Crystal	Symmetry	Functional	Neel temperature [K]	Mean field temperature [K]	Curie Weiss temperature [K]	Magnon bandwidth [meV]	Fastest magnon speed [km/s]	Slowest magnon speed [km/s]
LiBiCoF6	P-31c	r2SCAN+U	1.6	2.2	-2.4	0.48	0.27	0.21